First-principles data

Q: What does transition-state theory on HSE06-D3(BJ)//r2SCAN+rVV10 give for the reaction OH* + APTES → C9H22NO3Si* + H2O (APTES = (3-aminopropyl)triethoxysilane) on SiOCH, modeled as methylated amorphous SiO₂ with 2.8 Si-CH₃ and 1.4 OH per nm² (1.45 nm² cell, gas at 10 Pa) (remark: r2SCAN+rVV10 missed its lab check on sticking probabilities; one patch of a glass that a learned potential made; the slab may have a lower form; with estimated vibrations)?
A: The base-10 logarithm of the unimolecular rate constant from the adsorbed state in s⁻¹ at 250 °C is -4.9.

Task: estimate the transition-state theory on optB88-vdW//r2SCAN+rVV10 result for the reaction O-[C3H9Si]* + Hf(MeCp)2Me(OMe) → O-Hf(MeCp)2(OMe)* + [C3H9Si]Me (Hf(MeCp)2Me(OMe) = methoxo(methyl)bis(methylcyclopentadienyl)hafnium) at a full inhibitor layer of (dimethylamino)trimethylsilane (bound by SiMe3(NMe2) + H* → SiC3H9* + C2H7N; 2.5 per nm²) on a-HfO₂ (6.7 OH/nm²) (1.19 nm² cell, gas at 10 Pa) (remark: not checked against measurements; a higher saddle may lie on the way; a spectator ligand has slipped on or left its metal; an unconfirmed saddle; one patch of a glass that a learned potential made; with estimated vibrations).
Answer: base-10 logarithm of the unimolecular rate constant from the adsorbed state in s⁻¹ at 250 °C -23.3

Q: What does transition-state theory on optB88-vdW//r2SCAN+rVV10 give for the reaction [C5H7O2]* + HfCpCl3 → Cl* + [C5H7O2]Hf(C5H5)Cl2 (HfCpCl3 = trichloro(cyclopentadienyl)hafnium) at a full inhibitor layer of acetylacetone (enol) (bound by Hacac + NH2* → C5H7O2* + NH3; 3.4 per nm²), less one molecule per cell, on a-Si₃N₄ surface bearing 4.3 NH₂ groups and 4.3 NH groups per nm² (1.16 nm² cell, gas at 10 Pa) (remark: not checked against measurements; its edge-sharing tetrahedra may be unusually reactive; one patch of a glass that a learned potential made; the slab has a lower form; with estimated vibrations)?
A: The base-10 logarithm of the unimolecular rate constant from the adsorbed state in s⁻¹ at 250 °C is -9.2.

Task: estimate the transition-state theory on optB88-vdW//r2SCAN+rVV10 result for the reaction HfCl4 → HfCl3* + Cl* at a full inhibitor layer of acetic acid (bound by AcOH → C2H3O2* + ½ H2; 7.6 per nm²), less one molecule per cell, on clean ruthenium (0001) surface (1.57 nm² cell, gas at 10 Pa) (remark: not checked against measurements; the inhibitors move aside, over an unknown barrier; with estimated vibrations).
Answer: base-10 logarithm of the unimolecular rate constant from the adsorbed state in s⁻¹ at 250 °C 4.2

Task: estimate the transition-state theory on optB88-vdW//r2SCAN+rVV10 result for the reaction [C6H5N]H* + MoO2Cl2 → [C6H5N]MoO2Cl* + HCl at a full inhibitor layer of aniline (bound by aniline + OH* → C6H6N* + H2O; 4.5 per nm²), less one molecule per cell, on a-Al₂O₃ (7.2 OH/nm²) (1.11 nm² cell, gas at 10 Pa) (remark: not checked against measurements; one patch of a glass that a learned potential made; the slab has a lower form; with estimated vibrations).
Answer: base-10 logarithm of the unimolecular rate constant from the adsorbed state in s⁻¹ at 400 °C 7.6